Calculated properties

Crystal  Symmetry  Case  Theory  Remark  Result
copper cadmium tin oxide (Cu2CdSnO4)  C2/m  +1% (001) biaxial strain  PBEsol  doubtful: the gap is so narrow that the bands may be crossed or inverted  calculated band gap 0.1 eV
SnSi5C6  P31m  -  PBE  -  volume 11 Å³ per atom